Computed values

Crystal; Symmetry; Functional; Remark; Result; measured
Na₅Nd₄Ge₄O₁₆F; I-4, #82; HSE; -; "clamped-ion dielectric permittivity ε(∞) 3.06; refractive index n 1.75; optical birefringence 0.023; reflectance in the transparent region below the gap 0.074; electronic dipole polarizability 40.1 Å³ per formula unit"; -
wurtzite cobaltous oxide; -; HSE; -; "clamped-ion dielectric permittivity ε(∞) 4.28; refractive index n 2.07; optical birefringence 0.018; reflectance in the transparent region below the gap 0.121; electronic dipole polarizability 2.98 Å³ per formula unit"; "CoO (B1, Fm-3m): refractive index = 2.33 (at 589 nm); CoO (Fm-3m): electronic permittivity = 5.4 (295 K)"
cesium hexaiodotellurate(IV); Fm-3m, #225; HSE; -; "clamped-ion dielectric permittivity ε(∞) 5.09; refractive index n 2.26; optical birefringence 0.000; reflectance in the transparent region below the gap 0.149; electronic dipole polarizability 54.9 Å³ per formula unit"; -
BaGa₂Se₂S₂; Cccm, #66; r2SCAN and r2SCAN+rVV10; -; "clamped-ion dielectric permittivity ε(∞) 5.06; ionic part of the relative permittivity 3.69; refractive index n 2.25; optical birefringence 0.288; reflectance in the transparent region below the gap 0.148; electronic dipole polarizability 26.0 Å³ per formula unit"; -
HgZnTe₂; Pmc2₁, #26; r2SCAN and r2SCAN+rVV10; -; "clamped-ion dielectric permittivity ε(∞) 9.82; ionic part of the relative permittivity 4.71; refractive index n 3.13; optical birefringence 0.024; reflectance in the transparent region below the gap 0.266; electronic dipole polarizability 22.2 Å³ per formula unit"; -
Sr2WO5; C2/c; HSE; -; "clamped-ion dielectric permittivity ε(∞) 3.88; refractive index n 1.97; optical birefringence 0.054; reflectance in the transparent region below the gap 0.107; electronic dipole polarizability 13.7 Å³ per formula unit"; -
rhenium trioxyfluoride; P2/c, #13; HSE; -; "clamped-ion dielectric permittivity ε(∞) 3.23; refractive index n 1.80; optical birefringence 0.151; reflectance in the transparent region below the gap 0.081; electronic dipole polarizability 6.87 Å³ per formula unit"; -
LiGeTaO₅; C2/c, #15; r²SCAN; has imaginary modes; "clamped-ion dielectric permittivity ε(∞) 3.69; refractive index n 1.92; optical birefringence 0.115; reflectance in the transparent region below the gap 0.100; electronic dipole polarizability 11.3 Å³ per formula unit; wavenumber of the highest-lying longitudinal polar phonon 917 cm-1"; -